{"compound": "SrZn11", "space_group": "I41/amd, No. 141", "system": "structure optimized with r2SCAN", "method": "GGA-PBEsol", "Sharvin conductance per unit area through the (001) plane [×10¹⁵ S/m²]": 0.278, "Sharvin conductance per unit area through the (100) plane [×10¹⁵ S/m²]": 0.323, "Sharvin conductance per unit area through the (110) plane [×10¹⁵ S/m²]": 0.317, "Sharvin conductance per unit area through the (101) plane [×10¹⁵ S/m²]": 0.305, "Sharvin conductance per unit area through the (111) plane [×10¹⁵ S/m²]": 0.315}
{"compound": "A15 Mo3Al", "method": "LAK", "remark": "not checked against measurements", "Sharvin conductance per unit area through the (001) plane [×10¹⁵ S/m²]": 0.581, "Sharvin conductance per unit area through the (110) plane [×10¹⁵ S/m²]": 0.507, "Sharvin conductance per unit area through the (111) plane [×10¹⁵ S/m²]": 0.519, "direction-averaged specific Sharvin conductance [×10¹⁵ S/m²]": 0.536}
{"compound": "mitrofanovite Pt3Te4", "space_group": "R-3m", "system": "r2SCAN structure", "method": "r2SCAN with spin–orbit coupling", "remark": "without dispersion, so weakly bound layers or chains may lie too far apart", "Sharvin conductance per unit area through the (0001) plane [×10¹⁵ S/m²]": 0.201, "Sharvin conductance per unit area through the (10-10) plane [×10¹⁵ S/m²]": 0.396, "Sharvin conductance per unit area through the (11-20) plane [×10¹⁵ S/m²]": 0.388, "Sharvin conductance per unit area through the (10-11) plane [×10¹⁵ S/m²]": 0.398}
{"compound": "CrB-type HfAl", "space_group": "Cmcm, No. 63", "method": "GGA-PBEsol", "remark": "not checked against measurements", "Sharvin conductance per unit area through the (001) plane [×10¹⁵ S/m²]": 0.435, "Sharvin conductance per unit area through the (100) plane [×10¹⁵ S/m²]": 0.831, "Sharvin conductance per unit area through the (010) plane [×10¹⁵ S/m²]": 0.416, "Sharvin conductance per unit area through the (110) plane [×10¹⁵ S/m²]": 0.815, "Sharvin conductance per unit area through the (101) plane [×10¹⁵ S/m²]": 0.746, "Sharvin conductance per unit area through the (011) plane [×10¹⁵ S/m²]": 0.431}
{"compound": "ScPt2Si", "space_group": "Cmcm, No. 63", "system": "r2SCAN-relaxed structure, a < c < b", "method": "r2SCAN with spin–orbit coupling", "Sharvin conductance per unit area through the (001) plane [×10¹⁵ S/m²]": 0.248, "Sharvin conductance per unit area through the (100) plane [×10¹⁵ S/m²]": 0.467, "Sharvin conductance per unit area through the (010) plane [×10¹⁵ S/m²]": 0.229, "Sharvin conductance per unit area through the (110) plane [×10¹⁵ S/m²]": 0.452, "Sharvin conductance per unit area through the (101) plane [×10¹⁵ S/m²]": 0.419, "Sharvin conductance per unit area through the (011) plane [×10¹⁵ S/m²]": 0.253}
{"compound": "SrNiIn4", "space_group": "Cmcm", "system": "r2SCAN structure, axes a < c < b", "method": "HSE", "Sharvin conductance per unit area through the (001) plane [×10¹⁵ S/m²]": 0.433, "Sharvin conductance per unit area through the (100) plane [×10¹⁵ S/m²]": 0.552, "Sharvin conductance per unit area through the (010) plane [×10¹⁵ S/m²]": 0.364, "Sharvin conductance per unit area through the (110) plane [×10¹⁵ S/m²]": 0.544, "Sharvin conductance per unit area through the (101) plane [×10¹⁵ S/m²]": 0.523, "Sharvin conductance per unit area through the (011) plane [×10¹⁵ S/m²]": 0.434}
{"compound": "Pt3In7", "space_group": "Im-3m", "system": "r2SCAN structure", "method": "HSE", "Sharvin conductance per unit area through the (001) plane [×10¹⁵ S/m²]": 0.375, "Sharvin conductance per unit area through the (110) plane [×10¹⁵ S/m²]": 0.345, "Sharvin conductance per unit area through the (111) plane [×10¹⁵ S/m²]": 0.351}
{"compound": "Rh3Te2", "space_group": "Cmcm, No. 63", "system": "r2SCAN-relaxed structure, a < c < b", "method": "r2SCAN with spin–orbit coupling", "Sharvin conductance per unit area through the (111) plane [×10¹⁵ S/m²]": 0.544}